Simulation summary

Calculations on an interstitial nickel atom in TiW3 in Fm-3m with r2SCAN yield a change in cell volume induced by one extra nickel atom of 15.9 Å^3 and a ΔM_tot of the cell on adding one Ni atom of 0.00 Bohr magnetons.
With r2SCAN, we obtain for an interstitial nickel atom in InAlO2 in R-3m a change in cell volume induced by one extra nickel atom of 18.2 Å^3 and a ΔM_tot of the cell on adding one Ni atom of 0.00 Bohr magnetons.